Formula; Space group; Theory; Result
intermetallic Ti7V6; #166; r²SCAN; V local moment 0.12 μB
PaPtBe; P63/mmc; r²SCAN; Pa local moment 0.12 μB